MoO2Cl2 adsorbed on a full inhibitor layer of 1,3-dimethylimidazol-2-ylidene (bound by IMe + H* → C5H9N2*; 0.7 per nm²) on amorphous SiO2 with 4.1 OH/nm² (1.45 nm² periodic slab model) was studied in r2SCAN+rVV10 (remark: not checked against measurements; includes a rearrangement of the surface; one patch of a glass that a learned potential made; the slab has a lower form), where its molecular adsorption energy (negative if bound) equals -1.49 eV.

Within optB88-vdW//r2SCAN+rVV10, acetylacetone (enol) adsorbed on a-Si3N4 surface bearing 4.3 NH2 groups and 4.3 NH groups per nm² (1.16 nm² periodic slab model) (remark: not checked against measurements; one patch of a glass that a learned potential made; the slab has a lower form) is found to have a molecular adsorption energy (negative if bound) of -0.85 eV.

Within rev-vdW-DF2//r2SCAN+rVV10, tricarbonyl(1,3-cyclohexadiene)ruthenium adsorbed on a full inhibitor layer of 3-hexyne (bound by hexyne → C6H9* + ½ H2; 3.2 per nm²), less one molecule per cell, on bare Ru(0001) (1.57 nm² cell) (remark: not checked against measurements; it binds more strongly between the inhibitors) is found to have a molecular adsorption energy (negative if bound) of -0.49 eV.

MoCl5 adsorbed on a full inhibitor layer of 1-hexyne (bound by BuCCH → C6H9* + ½ H2; 5.4 per nm²) on bare W(110) (1.48 nm² cell) was studied in r2SCAN+rVV10 (remark: not checked against measurements; the adsorbed precursor is ionized, so this holds only at about one per cell), where its molecular adsorption energy (negative if bound) equals -1.22 eV.

Within optB88-vdW//r2SCAN+rVV10, bis(ethylcyclopentadienyl)ruthenium adsorbed on a full inhibitor layer of 2,2,6,6-tetramethyl-3,5-heptanedione (enol) (bound by Hthd → C11H19O2* + ½ H2; 1.3 per nm²), less one molecule per cell, on bare Cu(111) (1.48 nm² cell) (remark: not checked against measurements; the inhibitors move aside, over an unknown barrier) is found to have a molecular adsorption energy (negative if bound) of -1.32 eV.

Dichlorobis(cyclopentadienyl)hafnium adsorbed on a full inhibitor layer of butanethiol (bound by BuSH + OH* → C4H9S* + H2O; 3.3 per nm²), less one molecule per cell, on amorphous HfO2 with 6.7 OH/nm² (1.19 nm² periodic slab model) was studied in ωB97M-V//r2SCAN+rVV10 (remark: not checked against measurements; one patch of a glass that a learned potential made), where its molecular adsorption energy (negative if bound) equals -0.95 eV.

MoCl5 adsorbed on a full inhibitor layer of acetylacetone (enol) (bound by Hacac + OH* → C5H7O2* + H2O; 3.1 per nm²) on amorphous Ta2O5 with 4.7 OH/nm² (1.27 nm² periodic slab model) was studied in optB88-vdW//r2SCAN+rVV10 (remark: not checked against measurements; one patch of a glass that a learned potential made; the slab has a lower form), where its molecular adsorption energy (negative if bound) equals -1.17 eV.

(tert-butyl)phosphine adsorbed on amorphous Al2O3 with 7.2 OH/nm² (1.11 nm² periodic slab model) was studied in rev-vdW-DF2//r2SCAN+rVV10 (remark: not checked against measurements; one patch of a glass that a learned potential made; the slab has a lower form), where its molecular adsorption energy (negative if bound) equals -0.86 eV.

Within r2SCAN+rVV10, MoO2Cl2 adsorbed on a full inhibitor layer of (dimethylamino)trimethylsilane (bound by SiMe3(NMe2) + H* → SiC3H9* + C2H7N; 2.5 per nm²), less one molecule per cell, on a-Si2N2O with mixed termination (1.7 NH2 + 3.4 OH + 3.4 NH per nm²) (1.18 nm² periodic slab model) (remark: not checked against measurements; one patch of a glass that a learned potential made; the slab has a lower form) is found to have a molecular adsorption energy (negative if bound) of -1.17 eV.

Methylsilane adsorbed on bare (100)-oriented Si surface reconstructed into a p(2×2) pattern of tilted dimers (1.18 nm² periodic slab model) was studied in r2SCAN+rVV10, where its molecular adsorption energy (negative if bound) equals -0.61 eV.

Within optB88-vdW//r2SCAN+rVV10, tetrakis(dimethylamido)hafnium adsorbed on a full inhibitor layer of aniline (bound by aniline → C6H6N* + H*; 4.5 per nm²) on clean (001) surface of C54-type TiSi2 (1.57 nm² periodic slab model) (remark: not checked against measurements; the slab has a lower form) is found to have a molecular adsorption energy (negative if bound) of -0.83 eV.

Within RPBE//r2SCAN+rVV10, bis(cyclopentadienyl)dimethylhafnium adsorbed on TiN(111) covered by a complete O layer continuing the N sublattice, with H on one third of the O atoms (0.93 nm² periodic slab model) (remark: not checked against measurements) is found to have a molecular adsorption energy (negative if bound) of 0.28 eV.

Within rev-vdW-DF2//r2SCAN+rVV10, bis(cyclopentadienyl)dihydridomolybdenum adsorbed on a full inhibitor layer of bis(dimethylamino)dimethylsilane (bound by SiMe2(NMe2)2 → SiC6H17N2* + ½ H2; 2.0 per nm²), less one molecule per cell, on bare molybdenum(110) (1.54 nm² periodic slab model) (remark: not checked against measurements) is found to have a molecular adsorption energy (negative if bound) of -1.92 eV.

H2 adsorbed on wurtzite CoO(0001) with 5.7 bridging OH per nm² (a model of cobalt's native oxide), carrying the product of MoCl5 → MoCl4* + Cl* (1.40 nm² cell) was studied in optB88-vdW//r2SCAN+rVV10 (remark: not checked against measurements; the precursor's own reaction is doubtful; this method nearly closes the oxide's gap), where its molecular adsorption energy (negative if bound) equals 0.00 eV.